DFT results

Q: What does PET-OMat-S (machine-learned potential) give for La2Ag3Al (Fmmm) (+6.75% shear strain between [001] and [010])?
A: The strain energy is 8.551 meV per atom and the stress in shear is 1.681 GPa.

Task: estimate the GFN1-xTB (tight binding) result for CoPdNi2Si4 (Pm) (+3% biaxial strain in the (001) plane, other dimensions held).
Answer: strain energy 19.36 meV per atom and ⟨σ∥⟩ (tension positive) 6.852 GPa

Q: What does PET-OMat-S+D3(BJ) (machine-learned potential) give for Ti2PtNiSi2 (R3m) (+1.2% uniaxial strain along [11-20])?
A: The strain energy is 1.393 meV per atom and the uniaxial tensile stress (negative in compression) is 2.531 GPa.

Task: estimate the PET-OMat-S+D3(BJ) (machine-learned potential) result for cesium monouranate (Cs2UO4) (I4/mmm) (+1.5% biaxial strain in the (001) plane).
Answer: strain energy 4.016 meV per atom and ⟨σ∥⟩ (tension positive) 2.015 GPa

Task: estimate the r²SCAN result for BiSbO2Se (Cmmm) (-0.75% biaxial strain in the (001) plane).
Answer: strain energy 1.327 meV per atom and ⟨σ∥⟩ (tension positive) -1.429 GPa

Q: What does rev-vdW-DF2 give for molybdenum(VI) oxide (MoO3) (Cmcm) (+1.6% biaxial strain in the (100) plane)?
A: The strain energy is 2.969 meV per atom and the ⟨σ∥⟩ (tension positive) is 2.713 GPa.

Task: estimate the r²SCAN result for In5GaN2As4 (Cm) (-2% biaxial strain in the (010) plane).
Answer: strain energy 7.040 meV per atom and ⟨σ∥⟩ (tension positive) -2.453 GPa

Task: estimate the r²SCAN result for Cd5S3Te2 (Imm2) (+0.75% biaxial strain in the (010) plane).
Answer: strain energy 0.608 meV per atom and ⟨σ∥⟩ (tension positive) 0.589 GPa

Task: estimate the PET-MAD-S 1.6 (machine-learned potential) result for WMo5N3 (P3m1) (+3% biaxial strain in the (0001) plane).
Answer: strain energy 27.95 meV per atom and ⟨σ∥⟩ (tension positive) 12.38 GPa

Task: estimate the r²SCAN result for BeHg4Se5 (I-4) (+1.6% biaxial strain in the (100) plane, other dimensions held).
Answer: strain energy 4.786 meV per atom and ⟨σ∥⟩ (tension positive) 1.778 GPa

Q: What does PBEsol give for LaCuAg3Si2 (Amm2) (-3% biaxial strain in the (001) plane) (remark: doubtful)?
A: The strain energy is 13.00 meV per atom.

Q: What does PET-OMat-S (machine-learned potential) give for La2YIn3S6 (C2/m) (+2.25% biaxial strain in the (010) plane, other dimensions held)?
A: The strain energy is 8.123 meV per atom and the ⟨σ∥⟩ (tension positive) is 1.937 GPa.

Q: What does LDA give for elemental silver (Ag) (Im-3m) (+3.6% uniaxial strain along [001]) (remark: doubtful)?
A: The strain energy is -4.684 meV per atom.

Task: estimate the r²SCAN result for orthorhombic indium tungstate (+3% biaxial strain in the (001) plane, other dimensions held).
Answer: strain energy 8.890 meV per atom and ⟨σ∥⟩ (tension positive) 2.723 GPa

Task: estimate the PET-OMat-S (machine-learned potential) result for HfMnC (P-62m) (-1.6% biaxial strain in the (0001) plane).
Answer: strain energy 9.188 meV per atom and ⟨σ∥⟩ (tension positive) -8.141 GPa

Task: estimate the r²SCAN result for InGaAlSb3 (Cm) (+3% uniaxial strain along [001]).
Answer: strain energy 4.836 meV per atom and uniaxial tensile stress (negative in compression) 1.708 GPa

Task: estimate the MACE-MPA-0 (machine-learned potential) result for LiBSe2 (I-42d) (-1.5% uniaxial strain along [001], other dimensions held).
Answer: strain energy 0.953 meV per atom and uniaxial tensile stress (negative in compression) -1.108 GPa

Task: estimate the rev-vdW-DF2 result for Bi2Se2Te (R3m) (+3% biaxial strain in the (0001) plane, other dimensions held).
Answer: strain energy 14.72 meV per atom and ⟨σ∥⟩ (tension positive) 2.573 GPa

Task: estimate the Stillinger-Weber (force field) result for Zn4SSe3 (Amm2) (-1.5% uniaxial strain along [010]).
Answer: strain energy 1.380 meV per atom and uniaxial tensile stress (negative in compression) -1.352 GPa

Task: estimate the SevenNet-l3i5 (machine-learned potential) result for LuSiO (R-3m) (+2.25% shear strain between [11-20] and [1-100]).
Answer: strain energy 1.097 meV per atom and stress in shear 0.982 GPa

Q: What does PET-MAD-S 1.6 (machine-learned potential) give for Cs2Rb2HgSb2 (R-3m) (+1% biaxial strain in the (0001) plane)?
A: The strain energy is 0.689 meV per atom and the ⟨σ∥⟩ (tension positive) is 0.203 GPa.

Task: estimate the r²SCAN result for ScGaAl2O6 (P-3m1) (+3% uniaxial strain along [0001]).
Answer: strain energy 7.772 meV per atom and uniaxial tensile stress (negative in compression) 8.628 GPa

Q: What does SevenNet-l3i5 (machine-learned potential) give for Mg3VNi4 (R-3m) (-1.6% uniaxial strain along [11-20])?
A: The strain energy is 1.078 meV per atom and the uniaxial tensile stress (negative in compression) is -1.549 GPa.

Task: estimate the r²SCAN result for Co5CuTi6 (Cmmm) (-2% biaxial strain in the (100) plane) (remark: doubtful).
Answer: strain energy 10.38 meV per atom and ⟨σ∥⟩ (tension positive) -6.325 GPa